Simulation summary

Cs1 F6 Na2 Pu1 in R3 by r2SCAN -> computed minimum vertical gap between the valence and conduction bands 1.23 eV, computed band gap with SOC 1.05 eV